Simulation summary

## Ba2Ga6O11 (Pnnm)
DFT-HSE06 results
calculated direct band gap: 4.63 eV
calculated SOC-corrected band gap: 4.56 eV
ρ: 5.58 g/cm3
energy relative to competing phases: 1 meV per atom

## Fe6Ga (R-3m), (01-15) surface
DFT-r2SCAN results
surface energy σ: 2.2 J/m^2

## Ru2VIn (Fm-3m)
DFT-r2SCAN results
ΔHf: -0.2 eV per atom

## Zr3Te2 (I4/mmm)
r2SCAN+rVV10 results
volume: 26 Å3/atom